According to r²SCAN ΔSCF on r²SCAN+rVV10 geometries, a C atom (bonded to 3 H and C; one of 3 alike) of intact adsorbed AlEt3 on TiN(111), with a full layer of NH in the places of the next N (coverage 1.08 per nm²) (remark: not checked against measurements; an idealized termination) has an initial-state part of the C 1s shift (relative to C bonded to 3 H and C in gaseous AlEt3, after adding the adsorbate-free surface's work function) of -1.42 eV.
At the r²SCAN ΔSCF on r²SCAN+rVV10 geometries level, a C atom (in C6H14NSi; bonded to H, N and 2 C; one of 2 alike) of reacted SiH3(NiPr2) (split into C6H14NSi (on Ta) and 3 × H (on Ta)) on bare Ta(110) surface (surface concentration Γ = 0.81 nm⁻²) (remark: not checked against measurements; other products may be lower) shows an initial-state part of the C 1s shift (relative to C bonded to H, N and 2 C in gaseous SiH3(NiPr2), after adding the adsorbate-free surface's work function) of 0.69 eV.
According to r²SCAN ΔSCF, Be on Ga's site next to C on O's site in beta-Ga2O3 [C2/m] (charge +1, on the O site with 3 Ga at 1.84 to 1.94 Å and the Ga site with 4 O at 1.84 to 1.87 Å, atom: C with 1 O at 1.28 Å, 1 Be at 1.68 Å and 1 Ga at 2.04 Å, part of the defect) (remark: such values missed their lab check) has an initial-state term of ΔEB(C 1s) (reference: interstitial C, defect charge +4) of -5.91 eV.
At the PBEsol ΔSCF on HSE06 geometries level, a C atom (bonded to 4 Si at 1.78 to 1.87 Å; 2.7 Å from the defect's centre; 1.6 Å into the 4H-SiC from the interface at the Si face (0001) of 4H-SiC) at interstitial H (charge -1; 0.6 Å into the amorphous SiO2 from the interface at the Si face (0001) of 4H-SiC) in a stack of SiO2 on the polar faces of 4H-SiC (remark: atoms' shifts narrowly missed their lab check; one small model of the interface; atoms move off their sites) shows a C 1s initial-state shift with respect to the average binding energy in the interior of the 4H-SiC without the defect of -1.35 eV and a final-state contribution to the C 1s core-level shift relative to the mean line inside defect-free 4H-SiC of 0.16 eV.
At the r²SCAN ΔSCF on r²SCAN+rVV10 geometries level, a C atom (in C4H10AlO; bonded to 3 H and Al) of the adsorbed product of the step AlMe2(OiPr) → AlMe(OiPr)* + Me* on bare W(110) surface (surface concentration Γ = 0.88 nm⁻²) (remark: not checked against measurements; the product may have lower forms) shows an initial-state part of the C 1s shift (relative to C bonded to 3 H and Al in gaseous AlMe2(OiPr), after adding the adsorbate-free surface's work function) of 0.93 eV.
At the r²SCAN ΔSCF on r²SCAN+rVV10 geometries level, a C atom (bonded to 3 H and C; one of 3 alike) of intact adsorbed dicobalt hexacarbonyl tert-butylacetylene on bare cubic TaN(100), distorted (coverage 0.65 per nm²) (remark: not checked against measurements; the thin slab distorts; the surface is metastable, as it has a lower form; a lower magnetic state wasn't used; partly dissociated, with a bond stretched by over 18%; the slab is probably too thin, so it may be 0.4 eV off) shows an initial-state part of the C 1s shift (relative to C bonded to 3 H and C in gaseous CCTBA, after adding the adsorbate-free surface's work function) of -1.32 eV.
At the r²SCAN ΔSCF on r²SCAN+rVV10 geometries level, a C atom (bonded to 3 H and N; C-N 1.44 Å) of intact adsorbed Al(NMe2)3 on Si-terminated bare CoSi₂(111) surface (outermost trilayer Si-Co-Si) (surface concentration Γ = 0.91 nm⁻²) (remark: not checked against measurements) shows an initial-state part of the C 1s shift (relative to C bonded to 3 H and N in gaseous Al(NMe2)3, after adding the adsorbate-free surface's work function) of 1.03 eV.
At the r²SCAN ΔSCF on r²SCAN+rVV10 geometries level, a C atom (in C8H12Pt; bonded to H, 2 C and Pt) of reacted Pt(MeCp)Me3 (split into C9H15Pt (on N and Si) and H (on N)) on adsorbate-free β-Si₃N₄(0001) (surface concentration Γ = 0.67 nm⁻²) (remark: not checked against measurements; the surface is metastable, as it has a lower form; other products may be lower) shows an initial-state part of the C 1s shift (relative to C bonded to H, 2 C and Pt in gaseous Pt(MeCp)Me3, a mean over 2 such atoms) of 2.24 eV.
According to r²SCAN ΔSCF on r²SCAN+rVV10 geometries, a C atom (in C6H14NSi; bonded to H, N and 2 C; one of 2 alike) of reacted SiH3(NiPr2) (split into C6H14NSi (on Pt) and 3 × H (on Pt)) on bare Pt(111) (coverage 0.94 per nm²) (remark: not checked against measurements; other products may be lower) has an initial-state part of the C 1s shift (relative to C bonded to H, N and 2 C in gaseous SiH3(NiPr2), after adding the adsorbate-free surface's work function) of 1.51 eV.
According to r²SCAN ΔSCF on r²SCAN+rVV10 geometries, a C atom (bonded to H, 2 C and Co; one of 5 alike) of intact adsorbed CoCp(CO)2 on pristine RuAl (110) facet (surface concentration Γ = 1.00 nm⁻²) (remark: not checked against measurements) has an initial-state part of the C 1s shift (relative to C bonded to H, 2 C and Co in gaseous CoCp(CO)2, after adding the adsorbate-free surface's work function) of 0.70 eV.
At the r²SCAN ΔSCF on r²SCAN+rVV10 geometries level, a C atom (bonded to 3 H and C; one of 2 alike) of intact adsorbed iPrOH on hydroxyl-terminated hexagonal La₂O₃(0001) with a surface OH density of 10.0 nm⁻² (surface concentration Γ = 0.83 nm⁻²) (remark: not checked against measurements; one of several forms of this termination; the surface is metastable, as it has a lower form) shows an initial-state part of the C 1s shift (relative to C bonded to 3 H and C in gaseous iPrOH, a mean over 2 such atoms) of -0.22 eV.
According to r²SCAN ΔSCF on r²SCAN+rVV10 geometries, a C atom (bonded to O and Co, and to O of the surface; one of 2 alike) of intact adsorbed CoCp(CO)2 on bare monoclinic-phase HfO₂ (001) substrate (surface concentration Γ = 0.95 nm⁻²) (remark: not checked against measurements; the surface is metastable, as it has a lower form; a bond of the surface opens) has an initial-state part of the C 1s shift (relative to C bonded to O and Co in gaseous CoCp(CO)2) of 1.62 eV.
According to r²SCAN ΔSCF on r²SCAN+rVV10 geometries, a C atom (in C5H5; bonded to H and 2 C; C-C 1.36 to 1.47 Å; one of 2 alike) of the adsorbed product of the step MgCp2 → Mg(C5H5)* + C5H5* on bare Si(100), with buckled dimers (p(2×2)) (coverage 0.85 per nm²) (remark: not checked against measurements; the product may have lower forms) has an initial-state contribution to the C 1s core-level shift relative to C bonded to H, 2 C and Mg in gaseous MgCp2 of 1.70 eV.
According to r²SCAN ΔSCF on r²SCAN+rVV10 geometries, a C atom (in C10H10La; bonded to H, 2 C and La; one of 10 alike) of reacted LaCp3 (split into C10H10La (on Cu) and C5H5 (on Cu)) on bare Cu(111) surface (surface concentration Γ = 1.14 nm⁻²) (remark: not checked against measurements; other products may be lower) has an initial-state part of the C 1s shift (relative to C bonded to H, 2 C and La in gaseous LaCp3, after adding the adsorbate-free surface's work function) of 1.37 eV.
According to r²SCAN ΔSCF on r²SCAN+rVV10 geometries, a C atom (in C2H5Zn; bonded to 3 H and C) of the adsorbed product of the step ZnEt2 → ZnEt* + Et* on bare Ag(111) surface (surface concentration Γ = 0.87 nm⁻²) (remark: not checked against measurements; the product may have lower forms) has an initial-state part of the C 1s shift (relative to C bonded to 3 H and C in gaseous ZnEt2, after adding the adsorbate-free surface's work function) of 0.33 eV.